- NbWS4, 2D form, isotropic in-plane strain of +1.5%: PBE density of states within about 0.2 eV of the Fermi level 0.426 states/eV per atom, energy relative to the unstrained cell 6.462 meV/atom, mean in-plane stress, positive in tension 2.193 N/m
- PbRuSb2 (R3m), external pressure of 4 GPa: PW91 density of states within about 0.2 eV of the Fermi level 0.726 states/eV per atom, mean Fermi velocity 4.527 10⁵ m/s
- In3GaTe4, sheet: BLYP hole mass (harmonic mean over directions) 2.595 m_e
- Sb2SeTe2, 2D form, isotropic in-plane strain of -0.8%: PBEsol (remark: doubtful) ionization energy 4.85 eV